Calculations on ZnTiN2 [Pna21] with a search for surface states (r2SCAN+rVV10) (remark: may differ on a face or cut of like energy) yield a computed extent of unoccupied surface states into the band gap of 0.68 eV, a computed extent of occupied surface states into the band gap of 0.31 eV and a computed energy range of the band gap covered by surface states of 0.99 eV. Calculations on La2CrO6 [C2/c] with a search for surface states (r2SCAN) (remark: may differ on a face or cut of like energy) yield a computed extent of unoccupied surface states into the band gap of 0.14 eV, a computed extent of occupied surface states into the band gap of 0.33 eV and a computed energy range of the band gap covered by surface states of 0.47 eV. Calculations on ZnTe with a search for surface states (r2SCAN+rVV10) yield a computed extent of unoccupied surface states into the band gap of 0.00 eV, a computed extent of occupied surface states into the band gap of 0.00 eV and a computed energy range of the band gap covered by surface states of 0.00 eV. Calculations on SrMg2Ga2N4 [Cm] with a search for surface states (r2SCAN) (remark: a learned potential puts a cut that couldn't be used 0.44 J/m² lower) yield a computed extent of unoccupied surface states into the band gap of 0.42 eV and a computed extent of occupied surface states into the band gap of 0.26 eV. With a search for surface states (r2SCAN), we obtain for BaCdP [C2/m] a computed extent of unoccupied surface states into the band gap of 0.00 eV, a computed extent of occupied surface states into the band gap of 0.02 eV and a computed energy range of the band gap covered by surface states of 0.02 eV. Calculations on MgCd2Se2S [Cmc21] with a search for surface states (r2SCAN+rVV10) (remark: may differ on a face or cut of like energy) yield a computed extent of unoccupied surface states into the band gap of 0.00 eV, a computed extent of occupied surface states into the band gap of 0.00 eV and a computed energy range of the band gap covered by surface states of 0.00 eV. Calculations on LiNbO3-type ZnSnO3 [R3c] with a search for surface states (r2SCAN) yield a computed extent of unoccupied surface states into the band gap of 0.02 eV, a computed extent of occupied surface states into the band gap of 0.57 eV and a computed energy range of the band gap covered by surface states of 0.59 eV. With a search for surface states (r2SCAN), we obtain for rutile SnO2 [P42/mnm] (remark: may differ on a face or cut of like energy) a computed extent of unoccupied surface states into the band gap of 0.00 eV, a computed extent of occupied surface states into the band gap of 0.56 eV and a computed energy range of the band gap covered by surface states of 0.56 eV. With a search for surface states (r2SCAN+rVV10), we obtain for ordered AgAlTe1.5S0.5 [C2] (remark: may differ on a face or cut of like energy) a computed extent of unoccupied surface states into the band gap of 0.00 eV, a computed extent of occupied surface states into the band gap of 0.00 eV and a computed energy range of the band gap covered by surface states of 0.00 eV. With a search for surface states (r2SCAN), we obtain for AgCuAl2Te4 [I-4] (remark: may differ on a face or cut of like energy) a computed extent of unoccupied surface states into the band gap of 0.00 eV, a computed extent of occupied surface states into the band gap of 0.00 eV and a computed energy range of the band gap covered by surface states of 0.00 eV. With a search for surface states (r2SCAN), we obtain for Cu2GeTeS2 [Imm2] (remark: a learned potential puts a cut that couldn't be used 0.06 J/m² lower; a narrow gap among heavy atoms, without spin-orbit coupling) a computed extent of unoccupied surface states into the band gap of 0.00 eV, a computed extent of occupied surface states into the band gap of 0.00 eV and a computed energy range of the band gap covered by surface states of 0.00 eV. With a search for surface states (r2SCAN), we obtain for Sc2TiO5 [Cmc21] (remark: may differ on a face or cut of like energy) a computed extent of unoccupied surface states into the band gap of 0.00 eV, a computed extent of occupied surface states into the band gap of 0.32 eV and a computed energy range of the band gap covered by surface states of 0.32 eV. With a search for surface states (r2SCAN), we obtain for Ga2SnTe [I-42d] (remark: may differ on a face or cut of like energy; a narrow gap among heavy atoms, without spin-orbit coupling) a computed extent of unoccupied surface states into the band gap of 0.00 eV, a computed extent of occupied surface states into the band gap of 0.00 eV and a computed energy range of the band gap covered by surface states of 0.00 eV. Calculations on zinc-blende BeSe [F-43m] with a search for surface states (r2SCAN) yield a computed extent of unoccupied surface states into the band gap of 0.29 eV, a computed extent of occupied surface states into the band gap of 0.00 eV and a computed energy range of the band gap covered by surface states of 0.29 eV. With a search for surface states (r2SCAN), we obtain for Ag2ZnSiS4 [Pc] a computed extent of unoccupied surface states into the band gap of 0.00 eV, a computed extent of occupied surface states into the band gap of 0.06 eV and a computed energy range of the band gap covered by surface states of 0.06 eV. Calculations on orthorhombic Nd2S3 with a search for surface states (r2SCAN+rVV10) (remark: 4f levels left out) yield a computed extent of unoccupied surface states into the band gap of 0.00 eV, a computed extent of occupied surface states into the band gap of 0.00 eV and a computed energy range of the band gap covered by surface states of 0.00 eV. With a search for surface states (r2SCAN+rVV10), we obtain for chalcopyrite ZnSiAs2 (remark: may differ on a face or cut of like energy) a computed extent of unoccupied surface states into the band gap of 0.71 eV, a computed extent of occupied surface states into the band gap of 0.00 eV and a computed energy range of the band gap covered by surface states of 0.71 eV. With a search for surface states (r2SCAN), we obtain for cubic PbTiO3 [Pm-3m] (remark: may differ on a face or cut of like energy; the crystal distorts in a learned potential) a computed extent of unoccupied surface states into the band gap of 0.00 eV, a computed extent of occupied surface states into the band gap of 0.00 eV and a computed energy range of the band gap covered by surface states of 0.00 eV. Calculations on BaSn(BO3)2 [R-3] with a search for surface states (r2SCAN) yield a computed extent of unoccupied surface states into the band gap of 0.45 eV, a computed extent of occupied surface states into the band gap of 0.71 eV and a computed energy range of the band gap covered by surface states of 1.16 eV. Calculations on BaErCuS3 [Cmcm] with a search for surface states (r2SCAN+rVV10) (remark: 4f levels left out) yield a computed extent of unoccupied surface states into the band gap of 0.00 eV, a computed extent of occupied surface states into the band gap of 0.01 eV and a computed energy range of the band gap covered by surface states of 0.01 eV. With a search for surface states (r2SCAN), we obtain for PbErCuSe3 [Pnma] (remark: 4f levels left out) a computed extent of unoccupied surface states into the band gap of 0.33 eV, a computed extent of occupied surface states into the band gap of 0.20 eV and a computed energy range of the band gap covered by surface states of 0.52 eV. Calculations on Cd3BeSe4 [I-42m] with a search for surface states (r2SCAN) (remark: may differ on a face or cut of like energy) yield a computed extent of unoccupied surface states into the band gap of 0.00 eV, a computed extent of occupied surface states into the band gap of 0.00 eV and a computed energy range of the band gap covered by surface states of 0.00 eV. With a search for surface states (r2SCAN), we obtain for Ho3TaO7 [C2221] (remark: 4f levels left out) a computed extent of unoccupied surface states into the band gap of 0.00 eV, a computed extent of occupied surface states into the band gap of 0.14 eV and a computed energy range of the band gap covered by surface states of 0.14 eV. Calculations on Zn2TaN3 [Cmc21] with a search for surface states (r2SCAN) yield a computed extent of unoccupied surface states into the band gap of 0.03 eV, a computed extent of occupied surface states into the band gap of 0.04 eV and a computed energy range of the band gap covered by surface states of 0.07 eV.